r²SCAN run on orthorhombic ScZr (space group Pmma), 3 + 3 superlattice (remark: doubtful) finished: electron-phonon mass enhancement parameter λ = 0.506, electron mean free path λ (300 K) = 1.926 nm
r²SCAN run on cubic AlTaTi2 (space group Fm-3m) finished: electron-phonon mass enhancement parameter λ = 0.653, electron mean free path λ (300 K) = 2.454 nm
r²SCAN run on orthorhombic C2CaCu2 (space group Fddd), on the lattice of CaRu2C2 finished: electron-phonon mass enhancement parameter λ = 1.029, electron mean free path λ (300 K) = 2.222 nm
GGA-PBEsol run on cubic AlGaNi2 (space group Fm-3m) finished: electron-phonon mass enhancement parameter λ = 0.360, electron mean free path λ (300 K) = 13.39 nm
GGA-PBEsol run on monoclinic MoTa (space group C2/m) finished: electron-phonon mass enhancement parameter λ = 0.301, electron mean free path λ (300 K) = 12.30 nm
r²SCAN run on cubic MgNi2Sn (space group Fm-3m) finished: electron-phonon mass enhancement parameter λ = 0.333, electron mean free path λ (300 K) = 13.27 nm
r²SCAN run on orthorhombic Al9TaTi2 (space group Fmmm) finished: electron-phonon mass enhancement parameter λ = 0.151, electron mean free path λ (300 K) = 16.38 nm
GGA-PBEsol run on orthorhombic BIr (space group Pnma) finished: electron-phonon mass enhancement parameter λ = 0.150, electron mean free path λ (300 K) = 29.62 nm
r²SCAN run on Ru3Rh (space group Pmm2) finished: electron-phonon mass enhancement parameter λ = 0.480, electron mean free path λ (300 K) = 6.666 nm
GGA-PBEsol run on orthorhombic AuPd3 (space group Pmm2) finished: electron-phonon mass enhancement parameter λ = 0.380, electron mean free path λ (300 K) = 5.487 nm
GGA-PBEsol run on cubic AsNiRh (space group F-43m) finished: electron-phonon mass enhancement parameter λ = 0.310, electron mean free path λ (300 K) = 10.29 nm
r²SCAN run on orthorhombic GeHfTa (space group Ima2) finished: electron-phonon mass enhancement parameter λ = 0.363, electron mean free path λ (300 K) = 5.285 nm